Relaxed structures from a DFT study of interstitial Mg at the 90° Shockley partial in Si (Fd-3m)

They can include metastable forms and reference structures, such as a clean host or a free molecule. Learned potentials proposed many of the starting structures, and made any amorphous part.

The defect in the dipole's cell (MgSi576), relaxed in r2SCAN:
577
Lattice="18.8433 -18.9121 -0.0004 21.0148 18.9121 -0.0003 0 0 15.3992" pbc="T T T"
Si 16.481 -12.981 0.025
Si 23.092 -12.991 0.04
Si 18.692 -12.196 0.026
Si 25.263 -12.155 0.038
Si 11.938 -9.846 0.018
Si 7.475 -6.662 0.041
Si 9.703 -5.791 0.038
Si 35.408 2.769 0.047
Si 30.766 3.395 0.027
Si 30.739 5.804 0.023
Si 32.97 6.671 0.027
Si 26.266 9.029 0.01
Si 28.499 9.851 0.022
Si 15.169 12.183 0.013
Si 21.757 12.206 0.023
Si 17.351 12.998 0.016
Si 23.973 12.991 0.037
Si 17.261 15.346 0.049
Si 21.021 -16.154 0.081
Si 16.595 -15.339 0.053
Si 9.69 -3.375 0.061
Si 31.808 -2.908 0.067
Si 5.072 -2.753 0.093
Si 38.024 -0.392 0.101
Si 35.8 0.419 0.099
Si 8.651 2.901 0.126
Si 4.352 3.568 0.09
Si 23.878 15.351 0.071
Si 19.439 16.156 0.06
Si 4.751 -0.395 0.239
Si 2.5 0.4 0.154
Si 31.418 -0.624 0.402
Si 9.089 0.622 0.526
Si 11.351 0.633 1.428
Si 29.23 -0.619 1.474
Si 15.717 -0.394 1.698
Si 26.427 -3.565 1.845
Si 13.137 -3.473 1.823
Si 19.883 -3.542 1.84
Si 28.649 -2.865 1.831
Si 15.433 -2.741 1.824
Si 22.117 -2.745 1.842
Si 22.386 -0.395 1.781
Si 17.971 0.399 1.767
Si 24.65 0.375 1.759
Si 18.276 2.747 1.825
Si 11.775 2.914 1.786
Si 20.516 3.548 1.843
Si 13.987 3.603 1.808
Si 14.053 5.942 1.848
Si 15.354 -12.191 1.946
Si 15.309 -9.824 1.918
Si 21.953 -9.841 1.92
Si 28.523 -9.783 1.877
Si 10.822 -9.024 1.945
Si 17.537 -9.048 1.912
Si 24.149 -9.031 1.915
Si 17.556 -6.687 1.876
Si 24.165 -6.687 1.884
Si 30.733 -6.749 1.887
Si 32.923 -5.963 1.948
Si 13.081 -5.853 1.874
Si 19.786 -5.901 1.875
Si 26.373 -5.906 1.864
Si 25.009 2.708 1.864
Si 32.057 2.705 1.945
Si 27.347 3.395 1.885
Si 27.376 5.804 1.911
Si 20.629 5.907 1.873
Si 29.622 6.629 1.944
Si 16.257 6.713 1.867
Si 22.866 6.69 1.885
Si 9.691 6.811 1.866
Si 29.617 9.032 1.945
Si 16.28 9.057 1.9
Si 22.901 9.055 1.916
Si 11.902 9.84 1.881
Si 25.134 9.835 1.927
Si 18.479 9.855 1.91
Si 18.446 12.209 1.941
Si 17.719 -16.14 1.991
Si 19.913 -15.347 1.999
Si 13.135 -12.986 1.952
Si 19.801 -12.991 1.959
Si 21.997 -12.195 1.959
Si 10.825 -6.621 1.95
Si 6.32 -5.893 1.971
Si 32.872 -3.631 1.997
Si 6.246 -3.519 2.007
Si 35.019 -2.765 1.979
Si 8.464 -2.651 2.021
Si 34.824 -0.399 2.042
Si 39.062 0.414 2.043
Si 5.447 2.769 2.027
Si 34.258 3.562 1.966
Si 7.573 3.666 2.038
Si 7.514 5.999 1.97
Si 25.11 12.208 1.957
Si 20.645 12.999 1.952
Si 20.547 15.355 1.986
Si 22.743 16.148 2.001
Si 1.443 -0.401 2.073
Si 32.631 0.39 2.095
Si 5.811 0.421 2.193
Si 8.088 -0.313 2.383
Si 12.361 -0.303 3.422
Si 14.649 0.409 3.598
Si 12.016 -2.647 3.74
Si 25.552 -0.522 3.687
Si 19.044 -0.399 3.695
Si 29.389 0.304 3.692
Si 21.293 0.402 3.704
Si 14.992 2.752 3.724
Si 10.775 3.764 3.736
Si 18.638 -9.847 3.844
Si 25.234 -9.811 3.845
Si 20.848 -9.062 3.84
Si 14.191 -9.028 3.84
Si 27.429 -9.024 3.804
Si 14.201 -6.655 3.804
Si 20.859 -6.711 3.807
Si 27.43 -6.698 3.796
Si 29.642 -5.98 3.804
Si 16.451 -5.896 3.797
Si 23.066 -5.922 3.806
Si 29.639 -3.656 3.799
Si 23.143 -3.583 3.775
Si 16.538 -3.535 3.755
Si 18.795 -2.751 3.76
Si 25.349 -2.819 3.775
Si 21.602 2.75 3.764
Si 28.695 2.683 3.759
Si 17.213 3.544 3.752
Si 23.874 3.529 3.762
Si 17.321 5.902 3.788
Si 23.974 5.894 3.805
Si 10.782 6.069 3.777
Si 19.538 6.699 3.8
Si 26.232 6.655 3.803
Si 12.999 6.75 3.776
Si 26.263 9.042 3.846
Si 13.002 9.072 3.797
Si 19.572 9.058 3.831
Si 15.199 9.847 3.829
Si 21.789 9.845 3.843
Si 21.022 -16.151 3.934
Si 16.586 -15.342 3.913
Si 16.475 -12.985 3.881
Si 23.094 -12.987 3.891
Si 18.685 -12.203 3.88
Si 25.265 -12.147 3.888
Si 11.958 -9.817 3.869
Si 7.476 -6.662 3.891
Si 9.704 -5.792 3.889
Si 9.691 -3.375 3.911
Si 5.072 -2.752 3.944
Si 31.771 -2.784 3.889
Si 35.396 2.77 3.914
Si 30.922 3.494 3.888
Si 4.352 3.571 3.942
Si 30.801 5.87 3.868
Si 33.015 6.713 3.88
Si 28.5 9.85 3.871
Si 15.17 12.182 3.867
Si 21.758 12.206 3.874
Si 17.348 13.004 3.87
Si 23.974 12.99 3.886
Si 17.259 15.356 3.909
Si 23.877 15.352 3.923
Si 19.437 16.161 3.916
Si 31.619 -0.404 4.02
Si 38.016 -0.387 3.977
Si 2.497 0.402 4.016
Si 35.787 0.421 3.995
Si 8.65 2.9 3.975
Si 4.75 -0.395 4.094
Si 9.089 0.621 4.376
Mg 27.171 0.767 5.06
Si 11.353 0.632 5.277
Si 15.721 -0.395 5.547
Si 24.455 0.336 5.599
Si 17.977 0.396 5.618
Si 11.776 2.914 5.635
Si 28.523 -9.786 5.723
Si 30.734 -6.764 5.72
Si 17.547 -6.695 5.73
Si 24.154 -6.696 5.736
Si 13.081 -5.855 5.726
Si 19.775 -5.911 5.728
Si 26.361 -5.92 5.725
Si 19.861 -3.555 5.697
Si 26.405 -3.582 5.709
Si 13.138 -3.474 5.674
Si 28.621 -2.883 5.744
Si 22.089 -2.764 5.698
Si 15.435 -2.742 5.675
Si 22.237 -0.409 5.681
Si 18.277 2.744 5.673
Si 24.949 2.7 5.683
Si 20.516 3.547 5.689
Si 27.339 3.459 5.695
Si 13.989 3.602 5.656
Si 14.054 5.941 5.695
Si 20.63 5.906 5.721
Si 27.36 5.858 5.716
Si 16.258 6.712 5.717
Si 22.866 6.69 5.73
Si 9.691 6.809 5.713
Si 11.905 9.828 5.717
Si 17.714 -16.142 5.849
Si 13.124 -13.002 5.814
Si 19.798 -12.995 5.812
Si 15.344 -12.201 5.804
Si 21.993 -12.199 5.81
Si 15.303 -9.833 5.772
Si 21.948 -9.846 5.771
Si 17.53 -9.055 5.766
Si 10.822 -9.027 5.798
Si 24.143 -9.038 5.767
Si 10.825 -6.623 5.803
Si 6.32 -5.893 5.821
Si 32.906 -5.933 5.776
Si 32.84 -3.588 5.809
Si 34.996 -2.748 5.831
Si 34.235 3.543 5.844
Si 7.514 5.997 5.818
Si 29.627 6.624 5.788
Si 29.615 9.03 5.797
Si 16.28 9.058 5.75
Si 22.901 9.054 5.763
Si 25.135 9.834 5.773
Si 18.479 9.856 5.759
Si 18.443 12.211 5.792
Si 25.111 12.207 5.806
Si 20.643 13 5.803
Si 20.543 15.356 5.84
Si 19.909 -15.35 5.852
Si 6.247 -3.519 5.857
Si 8.465 -2.651 5.871
Si 1.433 -0.402 5.935
Si 34.713 -0.389 5.917
Si 39.047 0.41 5.918
Si 32.029 2.685 5.855
Si 5.447 2.768 5.878
Si 7.573 3.665 5.887
Si 22.741 16.147 5.854
Si 29.242 -0.636 5.986
Si 5.813 0.42 6.045
Si 32.46 0.345 6.051
Si 8.089 -0.313 6.234
Si 12.364 -0.303 7.271
Si 14.654 0.408 7.449
Si 27.411 -6.74 7.647
Si 16.439 -5.908 7.65
Si 29.63 -3.792 7.646
Si 16.527 -3.545 7.61
Si 23.157 -3.547 7.632
Si 18.781 -2.758 7.62
Si 25.373 -2.763 7.627
Si 12.017 -2.646 7.59
Si 19.005 -0.403 7.573
Si 25.54 -0.406 7.552
Si 27.798 0.326 7.612
Si 21.234 0.409 7.61
Si 14.993 2.752 7.574
Si 21.592 2.751 7.615
Si 17.215 3.543 7.601
Si 23.87 3.526 7.627
Si 10.777 3.765 7.585
Si 17.323 5.9 7.636
Si 23.974 5.892 7.648
Si 10.784 6.07 7.626
Si 19.539 6.699 7.649
Si 13.001 6.751 7.624
Si 13.002 9.072 7.643
Si 16.471 -12.99 7.735
Si 23.089 -12.996 7.741
Si 18.683 -12.204 7.732
Si 25.259 -12.162 7.738
Si 11.93 -9.858 7.722
Si 18.639 -9.846 7.696
Si 25.223 -9.83 7.696
Si 14.168 -9.054 7.692
Si 20.851 -9.055 7.692
Si 27.417 -9.056 7.654
Si 7.476 -6.664 7.74
Si 14.188 -6.673 7.656
Si 20.868 -6.699 7.659
Si 29.634 -6.084 7.655
Si 23.079 -5.9 7.657
Si 9.704 -5.792 7.739
Si 31.738 -2.857 7.741
Si 28.374 2.652 7.675
Si 30.737 3.359 7.741
Si 30.721 5.779 7.729
Si 26.234 6.649 7.662
Si 32.956 6.653 7.731
Si 26.263 9.038 7.69
Si 19.572 9.057 7.68
Si 21.789 9.844 7.691
Si 28.499 9.848 7.722
Si 15.193 9.862 7.671
Si 15.156 12.204 7.702
Si 21.758 12.205 7.723
Si 17.34 13.009 7.718
Si 23.974 12.989 7.735
Si 21.019 -16.157 7.786
Si 16.58 -15.348 7.769
Si 9.692 -3.376 7.761
Si 5.072 -2.753 7.794
Si 37.962 -0.394 7.839
Si 35.389 2.759 7.777
Si 8.652 2.901 7.824
Si 4.349 3.564 7.792
Si 17.242 15.361 7.755
Si 23.878 15.351 7.772
Si 19.423 16.159 7.767
Si 31.176 -0.575 7.857
Si 4.75 -0.396 7.946
Si 2.496 0.398 7.87
Si 35.708 0.402 7.869
Si 9.094 0.622 8.223
Si 11.356 0.634 9.125
Si 29.006 -0.609 9.33
Si 15.709 -0.395 9.409
Si 13.135 -3.476 9.525
Si 19.869 -3.549 9.549
Si 28.612 -2.909 9.534
Si 15.43 -2.743 9.529
Si 22.319 -0.392 9.521
Si 17.959 0.399 9.491
Si 24.552 0.412 9.503
Si 18.275 2.746 9.527
Si 11.777 2.915 9.485
Si 20.516 3.55 9.546
Si 13.991 3.604 9.506
Si 14.054 5.943 9.545
Si 15.293 -9.847 9.621
Si 21.945 -9.85 9.621
Si 28.522 -9.796 9.574
Si 17.523 -9.061 9.615
Si 10.815 -9.032 9.647
Si 24.139 -9.045 9.616
Si 30.74 -6.797 9.58
Si 17.547 -6.698 9.58
Si 24.149 -6.703 9.585
Si 13.077 -5.858 9.576
Si 19.777 -5.908 9.579
Si 26.352 -5.934 9.567
Si 32.903 -5.945 9.632
Si 26.402 -3.599 9.551
Si 22.1 -2.746 9.554
Si 24.947 2.746 9.564
Si 27.248 3.496 9.582
Si 20.63 5.907 9.572
Si 27.336 5.866 9.602
Si 29.601 6.618 9.646
Si 16.259 6.715 9.562
Si 22.868 6.688 9.581
Si 9.691 6.801 9.564
Si 29.612 9.024 9.648
Si 16.278 9.062 9.59
Si 22.902 9.052 9.611
Si 11.908 9.803 9.576
Si 25.136 9.831 9.622
Si 18.479 9.856 9.607
Si 18.441 12.211 9.638
Si 17.713 -16.147 9.699
Si 19.907 -15.353 9.702
Si 13.095 -13.033 9.66
Si 19.796 -12.998 9.662
Si 15.321 -12.218 9.651
Si 21.991 -12.203 9.66
Si 10.823 -6.627 9.652
Si 6.321 -5.894 9.67
Si 32.834 -3.604 9.668
Si 6.249 -3.521 9.706
Si 8.466 -2.652 9.72
Si 34.98 -2.748 9.682
Si 31.953 2.631 9.682
Si 5.449 2.766 9.726
Si 34.178 3.506 9.681
Si 7.574 3.662 9.736
Si 7.514 5.993 9.669
Si 25.112 12.204 9.653
Si 20.642 12.998 9.651
Si 20.54 15.354 9.686
Si 22.738 16.143 9.703
Si 1.423 -0.407 9.783
Si 34.572 -0.406 9.779
Si 32.229 0.258 9.829
Si 39.029 0.403 9.761
Si 5.821 0.419 9.892
Si 8.095 -0.313 10.081
Si 12.356 -0.302 11.124
Si 27.935 0.303 11.247
Si 14.641 0.412 11.304
Si 12.014 -2.646 11.44
Si 19.039 -0.401 11.42
Si 25.666 -0.402 11.379
Si 14.992 2.756 11.426
Si 10.776 3.762 11.436
Si 18.638 -9.846 11.544
Si 25.226 -9.827 11.544
Si 14.168 -9.054 11.541
Si 20.851 -9.053 11.541
Si 27.421 -9.051 11.502
Si 14.19 -6.672 11.505
Si 20.873 -6.696 11.508
Si 27.417 -6.733 11.491
Si 29.636 -6.06 11.489
Si 16.442 -5.906 11.499
Si 23.085 -5.894 11.505
Si 29.634 -3.759 11.465
Si 16.532 -3.543 11.46
Si 23.176 -3.539 11.478
Si 18.789 -2.754 11.47
Si 25.394 -2.75 11.466
Si 21.286 0.408 11.452
Si 28.382 2.639 11.479
Si 21.592 2.757 11.475
Si 17.215 3.548 11.454
Si 23.855 3.548 11.491
Si 17.322 5.906 11.486
Si 23.968 5.908 11.512
Si 10.783 6.067 11.478
Si 13.002 6.743 11.478
Si 19.541 6.699 11.501
Si 26.222 6.677 11.527
Si 13.005 9.061 11.501
Si 19.573 9.057 11.529
Si 15.197 9.848 11.52
Si 21.792 9.84 11.542
Si 15.164 12.184 11.548
Si 21.026 -16.156 11.631
Si 16.565 -15.354 11.61
Si 16.464 -12.995 11.579
Si 23.093 -12.994 11.59
Si 18.678 -12.206 11.579
Si 25.262 -12.159 11.588
Si 11.93 -9.858 11.569
Si 7.475 -6.663 11.59
Si 9.703 -5.792 11.588
Si 9.691 -3.376 11.611
Si 31.76 -2.878 11.624
Si 5.073 -2.755 11.641
Si 35.368 2.751 11.61
Si 30.729 3.359 11.582
Si 4.354 3.566 11.64
Si 30.722 5.778 11.577
Si 32.953 6.654 11.579
Si 26.256 9.053 11.552
Si 28.496 9.85 11.572
Si 21.759 12.201 11.571
Si 17.341 13.006 11.566
Si 23.976 12.982 11.585
Si 23.88 15.344 11.619
Si 17.243 15.358 11.598
Si 19.423 16.158 11.613
Si 37.938 -0.398 11.676
Si 2.509 0.4 11.704
Si 35.664 0.39 11.692
Si 8.651 2.9 11.674
Si 4.758 -0.398 11.788
Si 31.276 -0.598 11.925
Si 9.09 0.621 12.076
Si 29.054 -0.618 13.042
Si 11.35 0.634 12.979
Si 15.714 -0.394 13.252
Si 17.967 0.4 13.328
Si 24.643 0.4 13.334
Si 11.775 2.915 13.337
Si 28.522 -9.793 13.424
Si 30.736 -6.781 13.423
Si 17.553 -6.693 13.428
Si 24.161 -6.694 13.432
Si 13.078 -5.856 13.424
Si 19.784 -5.903 13.428
Si 26.366 -5.923 13.414
Si 26.427 -3.586 13.389
Si 13.135 -3.475 13.373
Si 19.881 -3.544 13.397
Si 28.646 -2.902 13.373
Si 15.431 -2.741 13.376
Si 22.116 -2.739 13.399
Si 22.381 -0.389 13.363
Si 18.277 2.748 13.379
Si 24.97 2.742 13.404
Si 20.518 3.55 13.404
Si 27.273 3.479 13.407
Si 13.988 3.605 13.36
Si 14.053 5.943 13.401
Si 20.63 5.908 13.427
Si 27.344 5.855 13.442
Si 16.257 6.716 13.415
Si 22.868 6.691 13.444
Si 9.691 6.803 13.415
Si 16.278 9.061 13.445
Si 11.905 9.816 13.423
Si 17.72 -16.143 13.534
Si 19.913 -15.349 13.545
Si 13.105 -13.018 13.505
Si 19.8 -12.993 13.507
Si 15.33 -12.21 13.498
Si 21.995 -12.198 13.507
Si 15.298 -9.84 13.469
Si 21.951 -9.844 13.469
Si 17.528 -9.056 13.463
Si 10.816 -9.029 13.495
Si 24.145 -9.037 13.464
Si 10.824 -6.625 13.5
Si 32.919 -5.98 13.484
Si 6.32 -5.893 13.521
Si 32.866 -3.652 13.523
Si 34.998 -2.762 13.536
Si 31.977 2.655 13.529
Si 34.199 3.523 13.525
Si 7.514 5.994 13.519
Si 29.604 6.624 13.492
Si 29.614 9.028 13.496
Si 22.901 9.054 13.469
Si 25.136 9.83 13.487
Si 18.48 9.854 13.456
Si 18.444 12.207 13.484
Si 25.111 12.204 13.511
Si 20.645 12.996 13.498
Si 20.545 15.351 13.529
Si 22.742 16.143 13.546
Si 6.247 -3.52 13.556
Si 8.464 -2.652 13.57
Si 1.441 -0.405 13.611
Si 39.059 0.41 13.573
Si 5.449 2.766 13.576
Si 7.574 3.663 13.587
Si 34.635 -0.413 13.656
Si 5.816 0.419 13.741
Si 32.343 0.306 13.787
Si 8.09 -0.313 13.933
Si 12.358 -0.303 14.972
Si 28.084 0.316 15.076
Si 14.645 0.409 15.15
Si 25.766 -0.4 15.221
Si 27.424 -6.722 15.342
Si 29.643 -6.04 15.34
Si 16.445 -5.902 15.346
Si 29.654 -3.734 15.324
Si 16.534 -3.54 15.306
Si 23.193 -3.53 15.322
Si 18.791 -2.752 15.313
Si 25.418 -2.74 15.307
Si 12.014 -2.646 15.289
Si 19.044 -0.4 15.254
Si 21.293 0.403 15.276
Si 28.435 2.655 15.307
Si 14.99 2.752 15.276
Si 21.611 2.75 15.325
Si 17.211 3.547 15.303
Si 23.888 3.529 15.345
Si 10.775 3.765 15.287
Si 17.32 5.904 15.337
Si 10.782 6.071 15.329
Si 12.998 6.756 15.331
Si 18.647 -9.837 15.392
Si 25.23 -9.821 15.394
Si 14.175 -9.045 15.389
Si 20.86 -9.046 15.389
Si 27.425 -9.042 15.352
Si 14.193 -6.666 15.353
Si 20.883 -6.688 15.356
Si 23.097 -5.886 15.353
Si 23.981 5.893 15.365
Si 26.245 6.638 15.387
Si 19.537 6.701 15.351
Si 12.999 9.079 15.355
Si 19.571 9.059 15.38
Si 15.198 9.848 15.378
Si 21.789 9.846 15.394
